Compound & Space group & System & Theory & Result \\
\hline
Ca2GaSe4 & P21/c, no. 14 & - & r2SCAN+rVV10 & magnetic moment per atom 0.00 Bohr magnetons per atom \\
rock-salt SrPo & - & - & r2SCAN meta-GGA & formation energy from the elements -1.77 eV per atom \\
Ca2GaAl & Cmcm & (100) surface & r2SCAN meta-GGA & fluorine adsorption energy calculated with the r²SCAN functional -2.996 eV \\
Y2ReC2(011) & Pnma, no. 62 & - & r2SCAN meta-GGA & γ_surf 1.78 J/m² \\